Simulation summary

Sn at the Σ3 (111)[1-10] symmetric tilt grain boundary in bcc W, taking the place of tungsten atoms, 2.87 solute atoms per square nanometre / PBEsol + Landauer transport (remark: the same calculation in r2SCAN missed its lab check on pure metals' clean boundaries; may not be converged) / specific resistance added to the clean boundary's 0.15 fΩ m² / specific resistance 1.56 fΩ m² / mean electron reflection probability 59.2 % / Landauer conductance per area 0.3791 ×10¹⁵ S/m²